{"compound": "(100) 180° domain wall in orthorhombic Pca21 ZrO₂", "system": "tetragonal pattern retained, polar layers in registry, -1% biaxial strain perpendicular to the polar axis", "method": "LDA on r²SCAN+rVV10 geometries", "remark": "not checked against measurements", "domain wall energy [mJ/m²]": 217.1, "areal energy barrier for the whole domain wall to move by one step, oxygen not leaving its cation tetrahedron [mJ/m²]": 57.8}